DFT results

| compound | system | theory | remark | result |
|---|---|---|---|---|
| W replacing Hf near the interface of amorphous HfO₂ on a single WSe₂ layer | within a-HfO₂, 5.9 Å beyond interface 1, first shell of 7 O | HSE06+D3(BJ) | one site in one model; this method missed its lab check | isotropic W-183 hyperfine coupling of the atom with the most spin (charge state -1) -127.9 MHz |
| V_O + F near the interface of amorphous Al₂O₃ on single-layer WSe₂ | z = 1.7 Å into amorphous Al₂O₃, with z = 0 at interface 1 | HSE06+D3(BJ) | one site in one model; this method missed its lab check | isotropic W-183 hyperfine coupling of the atom with the most spin (charge state 0) -16.9 MHz |
| W_Zn with added H near the a-HfO₂/a-InGaZn₄O₇ interface | z = 2.7 Å into amorphous InGaZn₄O₇, with z = 0 at interface 1 | HSE06 | one site in one model; its depth differs with its charge; this method missed its lab check | isotropic W-183 hyperfine coupling of the atom with the most spin (charge state +4) 26.7 MHz |